Al(acac)(CH3)* on Al/Ru-terminated RuAl(110), acac: acetylacetonate / rev-vdW-DF2 / Al-C bond length within the adsorbate: 1.96 Å / longest C-C bond length within the adsorbate: 1.51 Å / longest Al-O bond length within the adsorbate: 1.89 Å / longest C-O bond length within the adsorbate: 1.42 Å / C-H bond length within the adsorbate: 1.21 Å